DFT results

PBE run on Cd3ZnS2Se2 (space group Pm), under uniaxial strain of +1.5% in the [010] direction finished: harmonic mean of the directional hole effective masses = 0.249 m0, E(ε) − E(0) = 0.753 meV per atom, uniaxial tensile stress (negative in compression) = 0.695 GPa
GFN1-xTB (tight binding) run on GaB4P5 (space group Cm), shear strain of +1.2% between the [001] and [010] directions finished: harmonic mean of the directional hole effective masses = 0.247 m0, E(ε) − E(0) = 0.497 meV per atom, tangential stress = 0.958 GPa
r2SCAN run on BN, 2D form finished: harmonic mean of the directional hole effective masses = 0.654 m0
PBE run on BaPbSn2O6 (space group I-42m), -3% biaxial strain in the (001) plane finished: harmonic mean of the directional hole effective masses = 1.108 m0, E(ε) − E(0) = 20.60 meV per atom, avg. in-plane stress (+ = tension) = -7.660 GPa